First-principles data

When the reaction [C3H7O]* + Hf(NMe2)4 → NMe2* + [C3H7O]Hf(NMe2)3 (Hf(NMe2)4 = tetrakis(dimethylamido)hafnium) at a full inhibitor layer of isopropanol (bound by iPrOH → C3H7O* + ½ H2; 3.4 per nm²) on bare Cu(111) (1.48 nm² cell) is calculated with optB88-vdW//r²SCAN+rVV10 (remark: not checked against measurements), the reaction energy to the adsorbed products, relative to the separated reactants is -1.02 eV and the energy of the separated products relative to the separated reactants is -0.06 eV. When the reaction O-H* + TiBr4 → O-TiBr3* + HBr at a full inhibitor layer of (dimethylamino)trimethylsilane (bound by SiMe3(NMe2) + H* → SiC3H9* + C2H7N; 2.8 per nm²) on a-SiO2 with a surface OH coverage of 4.1 per nm² (supercell area 1.45 nm², p_gas = 10 Pa) is calculated with transition-state theory on ωB97M-V//r²SCAN+rVV10 (remark: not checked against measurements; one patch of a glass that a learned potential made; the slab has a lower form; with estimated vibrations), the log10(net TOF / s⁻¹) at 250 °C, without competing reactions is -14.9, the log10(net TOF / s⁻¹) at 400 °C, without competing reactions is -11.8 and the log10(net TOF / s⁻¹) at 550 °C, without competing reactions is -9.8. When the reaction [C6H6N]* + HfCl4 → Cl* + [C6H6N]HfCl3 at a full inhibitor layer of aniline (bound by aniline + OH* → C6H6N* + H2O; 4.6 per nm²) on hydroxylated monoclinic HfO2(-111), with 2.3 terminal OH and 2.3 bridging OH per nm² (1.31 nm² cell) is calculated with ωB97M-V//r²SCAN+rVV10 (remark: not checked against measurements; a higher saddle may lie on the way; an unconfirmed saddle), the TS energy relative to separated reactants is 2.08 eV and the activation barrier from the adsorbed state is 2.52 eV. We ran transition-state theory on optB88-vdW//r²SCAN+rVV10 on tetrakis(dimethylamido)hafnium adsorbed on a full inhibitor layer of 1,2-ethanedithiol (bound by ethanedithiol → C2H5S2* + ½ H2; 3.2 per nm²), less one molecule per cell, on Ru (0001), bare (lateral cell area: 1.57 nm²) (remark: not checked against measurements; with estimated vibrations) and found that its activation energy of non-dissociative desorption at 250 °C (Arrhenius) is 1.17 eV, its base-10 logarithm of the rate constant for desorption of the intact molecule in s⁻¹ at 150 °C is 5.2, its base-10 logarithm of the rate constant for desorption of the intact molecule in s⁻¹ at 250 °C is 7.9 and its base-10 logarithm of the rate constant for desorption of the intact molecule in s⁻¹ at 350 °C is 9.6. We ran rev-vdW-DF2//r²SCAN+rVV10 on H2 adsorbed on TiN(111), with a full layer of O in the places of the next N, and H on one O in three, carrying the product of O-H* + Ru(EtCp)2 → O-Ru(EtCp)* + EtCpH (lateral cell area: 0.93 nm²) (remark: not checked against measurements; the precursor's own reaction is doubtful; the reference surface relaxed to a lower form) and found that its molecular adsorption energy (negative if bound) is -0.11 eV. When the reaction Ru(tmm)(CO)3 → C7H5O3Ru* + H* (by C-H scission; Ru(tmm)(CO)3 = tricarbonyl(trimethylenemethane)ruthenium) at a full inhibitor layer of pyridine (bound by pyridine → C5H4N* + ½ H2; 4.7 per nm²), less one molecule per cell, on bare W(110) (1.48 nm² cell, gas at 10 Pa) is calculated with transition-state theory on optB88-vdW//r²SCAN+rVV10 (remark: not checked against measurements; the inhibitors move aside, over an unknown barrier; the top may be a constrained point on the way into the layer; with estimated vibrations), the Arrhenius activation energy of the surface reaction starting from the adsorbed state at 250 °C is 0.47 eV, the log10 of the forward rate constant from the adsorbed state (s⁻¹) at 250 °C is 5.8, the log10 of the back-reaction rate constant in s⁻¹ at 250 °C is 4.9 and the base-10 logarithm of the reactive sticking coefficient, 250 °C is -5.6.